Calculated properties

Formula, Space group, Theory, Remark, Energy of mixing from Ge3Si5 and Ge3Sn5 in the Cm structure [meV/atom]
Ge3Sn3Si2, Cm, PW91, doubtful: it includes the strain energy of another functional's geometry, 44.19